Calculations on the reaction C6H6N* + H2 → aniline + H* at a full inhibitor layer of aniline (bound by aniline + OH* → C6H6N* + H2O; 3.9 per nm²) on amorphous Ta2O5 surface with an OH density of 4.7 nm⁻² (at a gas pressure of 10 Pa, in a 1.27 nm² simulation cell) with transition-state theory on r2SCAN+rVV10 (remark: this method missed its lab check on layers' densities and losses; one patch of a glass that a learned potential made; the slab has a lower form) yield a log10(k_des/s⁻¹) of the gaseous product at 250 °C of 12.0 and a log10 of the reaction probability at 250 °C of -14.5.